Calculated properties

Crystal	Space group	Theory	ΔH_f [eV/atom]
RbKCuP	Pbcm	r2SCAN+rVV10	-0.41
LiPbIO₆	P312	r2SCAN+rVV10	-0.91
Be₃Te₂I₂	P4̄m2	r2SCAN+rVV10	-0.53
Na₉Li₁₉Si₇O₂₈	P1	DFT (r2SCAN)	-2.45
K₂Cu₁₀S₇	C2	DFT (r2SCAN)	-0.46
Ti₃GaC₂ MAX phase	-	DFT (r2SCAN)	-0.93
TlLuO₂Cl₂	P2₁/m	r2SCAN+rVV10	-2.12
PbGeTe₂	R3m	r2SCAN+rVV10	-0.23
AcAlSi	Imma	DFT (r2SCAN)	-0.59
protactinium(V) oxide (Pa₂O₅)	C2/c	DFT-PBE	-3.51
GeRu₂Mo₄Se₈	P1̄	r2SCAN+rVV10	-0.48
SrNi₂B₂	I4/mmm	DFT (r2SCAN)	-0.24
SrMgHfO₄	Pmc2₁	DFT (r2SCAN)	-3.33
Ca₂ZnO₂Cl₂	I4/mmm	r2SCAN+rVV10	-2.57
NaAuH2	R-3m	DFT (r2SCAN)	-0.23
CaYOF3	R3m	DFT (r2SCAN)	-4.19
Sc₂NCl₂	R3̄m	rev-vdW-DF2	-2.21
Rb₂Cu₉S₆	P2	DFT (r2SCAN)	-0.48
Li2Ac3Rh7	Cm	DFT (r2SCAN)	-0.45
Na2PO3	C2/m	DFT (r2SCAN)	-2.28
Ca2YAcNi8	R3m	DFT (r2SCAN)	-0.18
copper(II) dichromate (CuCr₂O₇)	P1̄	r2SCAN+U	-1.43
SrTaSbO₆	P312	DFT (r2SCAN)	-2.63
Sr₂Pt₂Al	Immm	DFT-PBE	-0.87